Calculated properties

## ordered Ga0.875Al0.125As (space group F-43m, No. 216), interstitial gold, atomically ordered alloy
DD-RSH-CAM results
minimum Au–Ga interatomic distance in charge state +1: 2.45 Å
minimum Au–As interatomic distance in charge state -1: 2.40 Å